Calculated properties

LC-ωPBE-D3(BJ)/SMD//B3LYP-D4 run on reaction of H₂SO₅ with SiH(OH)-Si in aqueous solution (Si-Si bond oxidation, (100)-like edge of a Si10 cage cluster capped with H), 3 further explicit waters, etchant at 1 mol/L, its parts already together, multistep oxidation (remark: this method missed its lab check; the change with temperature is unreliable) finished: decadic logarithm of the Eyring–Polanyi rate per bond in s⁻¹ at 80 °C with the pre-formed etchant complex at 1 mol dm⁻³ = -6.1, decadic logarithm of the Eyring–Polanyi rate per bond in s⁻¹ at 130 °C with the pre-formed etchant complex at 1 mol dm⁻³ = -5.0
DLPNO-CCSD(T)/CBS//B3LYP-D4 plus ωB97M-V/SMD solvation run on wet-etch step in which aqueous OH⁻ breaks the Si-Ge bond of the SiGe cluster model SiH₂(GeH₃)-GeH₃, 1 further explicit water, etchant at 1 mol/L, associative path (remark: this method missed its lab check; the change with temperature is unreliable; with so few waters the barrier may be far off; ωB97M-V's barriers for Ge and SiGe are far above those from measured etch rates) finished: log10 of the Eyring rate constant per bond (s⁻¹) at 80 °C and 1 M etchant = 5.1
ωB97M-V/C-PCM//B3LYP-D4 run on the aqueous cleavage of the Cd-Se bond of Cd(OH)(H2O)2-SeH (a cluster model of CdSe) by HF, 3 further explicit waters, etchant at 1 mol/L, a path on which the metal first binds the new group (remark: this method missed its lab check; the change with temperature is unreliable; the metal has fewer neighbors than in many solids, so may react far more easily than its film; the metal may hold too few waters; ωB97M-V's barriers on metals are below measured ones) finished: log10 of the Eyring rate constant per bond (s⁻¹) at 80 °C and 1 M etchant = 3.3
PBE0-D3(BJ)/SMD//B3LYP-D4 run on silicon–oxygen bond rupture by F⁻ in water for the Si(OH)₃–OGa(OH)₂(H₂O) cluster representing gallium silicate, 3 further explicit waters, etchant at 1 mol/L, associative path (remark: this method missed its lab check; a lower path may exist; the metal has fewer neighbors than in many solids, so may react far more easily than its film; the metal may hold too few waters; forms with a further bridge, which can be much lower, were left out) finished: log10 of the Eyring rate constant per bond (s⁻¹) at 25 °C and 1 M etchant = 0.5
LC-ωPBE-D3(BJ)/SMD//B3LYP-D4 run on the aqueous cleavage of the Ge-H bond of GeH2(SiH3)-H (a cluster model of SiGe) by water (helped by H3PO4), 3 further explicit waters, etchant at 1 mol/L, direct path with no adduct (remark: this method missed its lab check; the change with temperature is unreliable; ωB97M-V's barriers for Ge and SiGe are far above those from measured etch rates) finished: log10 of the Eyring rate constant per bond (s⁻¹) at 80 °C and 1 M etchant = -12.0, log10 of the Eyring rate constant per bond (s⁻¹) at 160 °C and 1 M etchant = -9.1
PBE0-D3(BJ)/SMD//B3LYP-D4 run on the aqueous cleavage of the Si-O bond of Si(CH3)2-O in the ring Si(CH3)2O(SiH2O) (a cluster model of a low-k organosilicate) by HF, 3 further explicit waters, etchant at 1 mol/L, associative path (remark: this method missed its lab check; the change with temperature is unreliable; a structure keeps a stray imaginary mode) finished: log10 of the Eyring rate constant per bond (s⁻¹) at 80 °C and 1 M etchant = 5.8
r²SCAN-D4/SMD//B3LYP-D4 run on HF-induced Hf–O bond scission in Hf(OH)₃-OSi(OH)₃ (a cluster representing hafnium silicate) in water, 3 further explicit waters, etchant at 1 mol/L, a path on which the metal first binds the new group (remark: this method missed its lab check; the change with temperature is unreliable; the metal has fewer neighbors than in many solids, so may react far more easily than its film; the metal may hold too few waters; ωB97M-V's barriers on metals are below measured ones; forms with a further bridge, which can be much lower, were left out) finished: log10 of the Eyring rate constant per bond (s⁻¹) at 80 °C and 1 M etchant = 4.8
ωB97M-V/C-PCM//B3LYP-D4 run on the aqueous cleavage of the Si-N bond of SiF3-N(SiH3)2 (a cluster model of silicon nitride) by HF, 1 further explicit water, etchant at 1 mol/L, associative path (remark: this method missed its lab check; the change with temperature is unreliable; ωB97M-V's Si-N barriers are far below those from measured etch rates) finished: log10 of the Eyring rate constant per bond (s⁻¹) at 80 °C and 1 M etchant = -0.2